We ran PBEsol on Fe2PdNi in P4/mmm and found that its formation energy is 0.09 eV per atom.